Simulation summary

* zinc germanium nitride in P3m1: PET-OMat-S (machine-learned potential) ΔE relative to Ima2 -240.5 meV atom⁻¹
* β-quartz silica: MACE-MPA-0 (machine-learned potential) ΔE relative to Ima2 6.20 meV atom⁻¹